DFT results

Al(Me-amd)(CH3)2 adsorbed on Ru(0001), Me-amd: N,N'-dimethylacetamidinate
functional: optB88-vdW//rev-vdW-DF2
remark: the same calculation in rev-vdW-DF2 missed its lab check on binding energies; a bond is so stretched that an adsorbate may be little more than its pieces; some starts fell apart, so it may be short-lived
harmonic free energy of adsorption at 10 Pa (200 °C): -0.77 eV
harmonic free energy of adsorption at 10 Pa (300 °C): -0.41 eV
harmonic free energy of adsorption at 10 Pa (400 °C): -0.04 eV

HBr adsorbed on Mo(321)
functional: rev-vdW-DF2
remark: this method missed its lab check on binding energies
harmonic free energy of adsorption at 10 Pa (200 °C): 0.46 eV
harmonic free energy of adsorption at 10 Pa (300 °C): 0.67 eV
harmonic free energy of adsorption at 10 Pa (400 °C): 0.88 eV

Mo(N(CH3)2)4 adsorbed on Mo/Si-terminated tetragonal MoSi2(110)
functional: rev-vdW-DF2
remark: this method missed its lab check on binding energies
harmonic free energy of adsorption at 10 Pa (200 °C): -2.18 eV
harmonic free energy of adsorption at 10 Pa (300 °C): -1.77 eV
harmonic free energy of adsorption at 10 Pa (400 °C): -1.37 eV

AlCl3 on the (111) surface of rhodium
functional: RPBE//rev-vdW-DF2
remark: the same calculation in rev-vdW-DF2 missed its lab check on binding energies; some starts fell apart, so it may be short-lived
harmonic free energy of adsorption at 10 Pa (200 °C): 0.30 eV
harmonic free energy of adsorption at 10 Pa (300 °C): 0.55 eV
harmonic free energy of adsorption at 10 Pa (400 °C): 0.79 eV